First-principles data

| Compound | Symmetry | System | experimental value | Functional | Result |
|---|---|---|---|---|---|
| cubic antiperovskite Na₃OCl | - | biaxial ε_∥ = +0.5%, (001) plane | - | r2SCAN meta-GGA | volumetric mass density 2.239 g/cc; avg. NN distance r_NN 2.417 Å; min. Na–1NN distance 2.225 Å; maximum first-shell bond length around sodium 2.240 Å; lattice strain perpendicular to the (001) planes -0.174 % |
| zirconium tungsten aluminum carbide ZrWAlC | P6₃mc | - | - | DFT (PBEsol) | volumetric mass density 8.878 g/cc; avg. NN distance r_NN 2.321 Å; a-axis length 3.115 Å; c-axis lattice parameter 13.98 Å; average distance from the Zr site to its 3 nearest neighbors 2.247 Å |
| rock-salt lead(II) telluride | Fm-3m | - | density = 8242 kg/m³ (cubic, 300 K), a = 6.462 Å (cubic, 299 K) | DFT (PBEsol) | volumetric mass density 8.311 g/cc; avg. NN distance r_NN 3.222 Å; a-axis length 6.444 Å; average distance from the Pb site to its 6 nearest neighbors 3.222 Å |
| omega-titanium | - | - | a = 4.63, c = 2.81 Å (ω); Ti (α (hcp), P63/mmc): density = 4.54 g/cm³ (293 K) | DFT (PBEsol) | volumetric mass density 4.849 g/cc; avg. NN distance r_NN 2.666 Å; a-axis length 4.507 Å; c-axis lattice parameter 2.795 Å; closest interatomic contact involving titanium 2.602 Å |